Ba4 O6 Pd1 in R-3c, no. 167, (10-10) in-plane biaxial strain of +0.8% by LAK → hole conductivity effective mass (directional harmonic mean) 1.494 m_0, energy difference ΔE with respect to the unstrained lattice 0.872 meV/atom, direction-averaged in-plane stress σ_ip (positive for tension) 1.164 GPa
α-silicon nitride in P31c, no. 159 by PBE (remark: doubtful) → hole conductivity effective mass (directional harmonic mean) 1.404 m_0
Li2FeCoO4 in C2/m by r2SCAN → hole conductivity effective mass (directional harmonic mean) 1.625 m_0, largest local spin magnetic moment μ_spin 3.899 Bohr magnetons
Cd1 Mn1 Se2 in Pm, no. 6 by r2SCAN (remark: doubtful) → hole conductivity effective mass (directional harmonic mean) 0.433 m_0
ordered Cd0.25Zn0.75S in P3m1, no. 156, (0001) in-plane biaxial strain of +2% by TPSS → hole conductivity effective mass (directional harmonic mean) 0.502 m_0
Ga1 In1 O3 in R32, no. 155, (0001) in-plane biaxial strain of -0.75% by PBE (remark: doubtful) → hole conductivity effective mass (directional harmonic mean) 2.268 m_0
gamma-gallium selenide in R3m, no. 160, (0001) in-plane biaxial strain of -1.2% by r2SCAN → hole conductivity effective mass (directional harmonic mean) 0.339 m_0; vs measured: GaSe (phase not stated): hole mass = 0.5 m_e (density-of-states, approximate value, p-type, Hall constant)
K2 O3 Pb1 Sn1 in C2, no. 5 by LAK → hole conductivity effective mass (directional harmonic mean) 0.264 m_0
Li1 Na5 S6 in Amm2, no. 38, (010) in-plane biaxial strain of +0.8% by PBEsol → hole conductivity effective mass (directional harmonic mean) 0.939 m_0, energy difference ΔE with respect to the unstrained lattice 0.372 meV/atom, direction-averaged in-plane stress σ_ip (positive for tension) 0.504 GPa
6H-zinc selenide, +3% strain along the [1-100] axis, no transverse cell relaxation by PBEsol → hole conductivity effective mass (directional harmonic mean) 0.220 m_0, energy difference ΔE with respect to the unstrained lattice 5.761 meV/atom, uniaxial normal stress (compression negative) 3.051 GPa; vs measured: unstrained ZnSe (phase not stated): hole mass = 0.6 m_e (300 K, zincblende and wurtzite not distinguished)
ordered Ge0.5Si0.5O2 in P63, no. 173 by PBE → hole conductivity effective mass (directional harmonic mean) 2.087 m_0
Ge2 Sc2 Se5 in P-3m1, no. 164 by rev-vdW-DF2 → hole conductivity effective mass (directional harmonic mean) 0.732 m_0
ordered Sn0.5Ge0.5Se in Pmc21, no. 26, (001) in-plane biaxial strain of +0.75% by rev-vdW-DF2 → hole conductivity effective mass (directional harmonic mean) 0.383 m_0, energy difference ΔE with respect to the unstrained lattice 0.661 meV/atom, direction-averaged in-plane stress σ_ip (positive for tension) 0.609 GPa
C1 O4 Si1 in C2221, no. 20 by PBE+D3(BJ) → hole conductivity effective mass (directional harmonic mean) 2.012 m_0
silica (SiO2) in Pna21, no. 33 by PBE (remark: doubtful) → hole conductivity effective mass (directional harmonic mean) 2.324 m_0
glaserite K1.5Na0.5SO4 by rSCAN (remark: doubtful) → hole conductivity effective mass (directional harmonic mean) 4.485 m_0
aluminum nitride (AlN) by PBEsol → hole conductivity effective mass (directional harmonic mean) 0.656 m_0
rock-salt RbF in Fm-3m, -1% biaxial strain in the (110) plane by PBE+D4 (remark: doubtful) → hole conductivity effective mass (directional harmonic mean) 3.103 m_0
Cd2 Mn1 Te4 Zn1 in Cm, no. 8 by PBEsol → hole conductivity effective mass (directional harmonic mean) 0.155 m_0, largest local spin magnetic moment μ_spin 4.202 Bohr magnetons
In2O3 in Pbcn, +6.75% shear strain between [010] and [100] by revTPSS (remark: doubtful) → hole conductivity effective mass (directional harmonic mean) 2.523 m_0
Pb5SnS4Se2 in C2/m by PBE (remark: doubtful: the gap is so narrow that the bands may be inverted) → hole conductivity effective mass (directional harmonic mean) 0.122 m_0
o-phosphorus pentoxide by LDA → hole conductivity effective mass (directional harmonic mean) 5.010 m_0
cubic perovskite lead titanate by RPBE → hole conductivity effective mass (directional harmonic mean) 0.466 m_0
Li2 O5 Sn2 in Ccc2, no. 37 by PBEsol → hole conductivity effective mass (directional harmonic mean) 3.374 m_0